DFT results

Compound; Space group; System; Functional; Remark; Result
Sn4S3Se2Te3; Cm; Fe-for-Sn substitution (Fe_Sn) (next to 3 S, 2 Se and 1 Te), sublattice concentration 1/8; DFT-PBEsol; -; energy of substitution 0.03 eV
Al2In3PAs4 (100) surface; Imm2; 6.2 Å slab; DFT-HSE06; -; calculated energy gap 0.87 eV
Zn2Cd3S5; -; film with its surfaces parallel to the (100) planes, approximately 8 Å thick, {110} in cubic notation, with oxygen replacing the outermost sulfur; DFT-HSE06; -; calculated minimum vertical band gap 2.034 eV
Pt4NiCo3; P1; -; HISS; doubtful: it includes the strain energy of another functional's geometry; mixing enthalpy with respect to C2/m NiPt and C2/m CoPt -15.79 meV atom⁻¹
AlGaFe2; Fm-3m; -; PBEsol+DMFT; -; "maximum dynamically screened moment of a d shell in the paramagnetic state 0.622 μ_B; largest instantaneous d-shell moment m_inst 1.764 μ_B"
Cu4Au5Ge (110) surface; P4/mmm; 4.4 Å slab; BEEF-vdW; -; vacuum work function 5.05 eV
Ca2Pd5PtAl4; Cmmm; -; DFT-r2SCAN; doubtful; electronic density of states near the Fermi level (within about 0.4 eV) 0.259 states/eV per atom
Pd3InAs; P1; neutral Pd vacancy (site 6 of 6), 30-atom cell, from the pure elements; optB88-vdW; doubtful: it includes the strain energy of another functional's geometry; formation energy E_f 0.96 eV
VMnCsCl6; P312; -; r²SCAN+rVV10; doubtful: the run may have ended in a false, metastable or unconverged electronic or spin state; "electronic density of states near the Fermi level (within about 0.2 eV) 0.629 states/eV per atom; DOS spin polarization near EF 100 %"
Br2 Cl2 W1; #71; neutral antisite W on the Br sublattice (site 1 of 2), 30-atom cell; B3LYP; doubtful; "calculated width of the largest electronic gap close to EF 1.040 eV; calculated gap between the highest occupied and lowest unoccupied levels 1.040 eV"
Sn2Si3C2Ge3; C2; neutral vacant Si site (Vac_Si) (site 1 of 2), supercell of 30 atoms; DFT-r2SCAN; -; calculated gap between the highest occupied and lowest unoccupied levels 0.000 eV
InAl4Sb5; I-4m2; (100) surface, 6.6 Å film; WC; -; ionization energy 4.71 eV